First-principles data

MnSe in P63/mmc, -0.5% uniaxial strain along [0001] by PBEsol -> lattice constant a 3.685 Å, lattice constant c 6.016 Å, density 6.287 g/cm³, mean distance to the nearest neighbour 2.605 Å, shortest distance from Se to its first shell of neighbours 2.605 Å, longest distance from Se to its first shell of neighbours 2.605 Å [expt.: unstrained MnSe (NiAs type, P63/mmc): a = 3.87, c = 6.3 Å (powder, 4.2 K, neutron diffraction); unstrained MnSe (cubic, Fm-3m): density 5.45 g/cm³ (298 K)]
TaVO5 in P21/m, +2.4% biaxial strain in the (001) plane by WC -> computed band gap 1.58 eV
MoW$_{2}$N$_{3}$ in #190, -1% biaxial strain in the (11-20) plane by PBEsol (remark: doubtful) -> energy relative to the unstrained cell 5.311 meV/atom
cubic SrF$_{2}$ by PBEsol -> computed smallest direct gap 6.679 eV
ordered Na$_{0.5}$Li$_{0.5}$Ta$_{0.5}$Nb$_{0.5}$O$_{3}$ in #146 by PBEsol -> computed smallest direct gap 3.220 eV
HfTiTaN$_{3}$ in #156 by PBE (remark: doubtful: it includes the strain energy of another functional's geometry) -> energy of formation -1.42 eV per atom
In2TeS in R-3m by SevenNet-0 (machine-learned potential) (remark: without LO-TO splitting) -> top optical phonon 113 cm⁻¹
ordered PbS$_{0.2}$Se$_{0.2}$Te$_{0.6}$ in #107, -0.8% uniaxial strain along [001] by GFN1-xTB (tight binding) -> energy relative to the unstrained cell 0.949 meV/atom, uniaxial stress, positive in tension -1.676 GPa
ordered In$_{0.5}$GaAl$_{0.5}$O$_{3}$ in #146 by LDA -> energy of formation -2.45 eV per atom
NbTe$_{4}$ in #124 by PET-OMAD-S (machine-learned potential) -> elastic constant C44 21.22 GPa
Mo$_{2}$P$_{3}$F$_{3}$ in #65 by PBE -> lowest optical phonon at the zone centre (negative if imaginary) -81.56 cm⁻¹
GeSc2STe3, sheet by LDA -> mean distance to the nearest neighbour 2.699 Å, height between the outermost atoms 10.49 Å, lattice constant a 3.903 Å, mean distance from the Sc site to its 6 nearest neighbours 2.791 Å
YAl$_{3}$Ga$_{2}$N$_{6}$ in #156 by HSE06 -> computed smallest direct gap 2.231 eV
Co5Pd in P-3m1 by MACE-MPA-0 (machine-learned potential) -> bulk modulus 188 GPa
ZrSiO$_{4}$ in #187, on the lattice of GeSiO4 by r2SCAN -> mean distance to the nearest neighbour 1.584 Å, mean distance from the Zr site to its 4 nearest neighbours 1.808 Å
GeSiO4 in Cmmm by PBE -> energy of formation -2.00 eV per atom